DFT results

At the DFT-r2SCAN level, Sr2Au9Bi (R-3m) shows a reflectance (450 nm) of 57 %, a reflectance (550 nm) of 59 %, a reflectance (633 nm) of 64 % and a reflectance (650 nm) of 64 %.
At the DFT-r2SCAN level, TiPdPtIn (F-43m) shows a reflectance (450 nm) of 37 %, a reflectance (550 nm) of 44 %, a reflectance (633 nm) of 50 % and a reflectance (650 nm) of 49 %.
At the DFT-r2SCAN level, Zr3Rh2IrZn3 (P-62m) shows a reflectance (450 nm) of 55 %, a reflectance (550 nm) of 50 %, a reflectance (633 nm) of 46 % and a reflectance (650 nm) of 47 %.
At the DFT-r2SCAN level, Y3GeS2 (P-3m1) shows a reflectance (450 nm) of 29 %, a reflectance (550 nm) of 34 %, a reflectance (633 nm) of 37 % and a reflectance (650 nm) of 36 %.
At the DFT-r2SCAN level, Ca4Rh7P6 (Im-3m) shows a reflectance (450 nm) of 49 %, a reflectance (550 nm) of 60 %, a reflectance (633 nm) of 50 % and a reflectance (650 nm) of 49 %.
At the r²SCAN+rVV10 level, Ca2SnBi4 (I4/mmm) shows a reflectance (450 nm) of 63 %, a reflectance (550 nm) of 73 %, a reflectance (633 nm) of 77 % and a reflectance (650 nm) of 77 %.
At the DFT-r2SCAN level, MnCo2As (Fm-3m) shows a reflectance (450 nm) of 56 %, a reflectance (550 nm) of 50 %, a reflectance (633 nm) of 42 % and a reflectance (650 nm) of 40 %.
According to DFT-r2SCAN, Mg5RhIn2 (I4/mmm) has a reflectance (450 nm) of 68 %, a reflectance (550 nm) of 69 %, a reflectance (633 nm) of 75 % and a reflectance (650 nm) of 76 %.
According to r²SCAN+rVV10, NbNiTe5 (Cmcm) has a reflectance (450 nm) of 41 %, a reflectance (550 nm) of 45 %, a reflectance (633 nm) of 48 % and a reflectance (650 nm) of 48 %.
At the r²SCAN+rVV10 level, RbI2Br4 (Fddd) shows a reflectance (450 nm) of 13 %, a reflectance (550 nm) of 14 %, a reflectance (633 nm) of 17 % and a reflectance (650 nm) of 16 %.
According to r²SCAN+rVV10, SrInBi (Pnma) has a reflectance (450 nm) of 50 %, a reflectance (550 nm) of 50 %, a reflectance (633 nm) of 46 % and a reflectance (650 nm) of 45 %.
According to DFT-r2SCAN, TiAl14 (P42/mnm) has a reflectance (450 nm) of 80 %, a reflectance (550 nm) of 79 %, a reflectance (633 nm) of 80 % and a reflectance (650 nm) of 80 %.